compound	space group	system	functional	formation energy ΔEf of the ionised Zr impurity at EF = EC [eV]
ordered In0.5Al0.5N	Pna21	Zr dopant on an Al site	derived from HSE06, and from a hydrogen-like model (on r²SCAN+rVV10's band mass), and from the study of a defect (r²SCAN+rVV10, against HSE06's band edges)	1.54